| Compound | Space group | Method | Result |
|---|---|---|---|
| Ti2ZnAl3 | Cmmm | DFT (r2SCAN) | field gradient Vzz (Ti) 2.26 ×10²¹ V/m²; field gradient's asymmetry (Ti) 0.61; quadrupole coupling size (Ti) 13.5 MHz; highest NQR line (Ti) 2.79 MHz; field gradient Vzz (Zn) 3.70 ×10²¹ V/m²; field gradient's asymmetry (Zn) 0.95 |
| TaNiRuPd | Pmmm, #47 | DFT (r2SCAN) | field gradient Vzz (Ta) 2.37 ×10²¹ V/m²; field gradient's asymmetry (Ta) 0.66; quadrupole coupling size (Ta) 182 MHz; highest NQR line (Ta) 37.2 MHz; field gradient Vzz (Ni) 1.95 ×10²¹ V/m²; field gradient's asymmetry (Ni) 0.16 |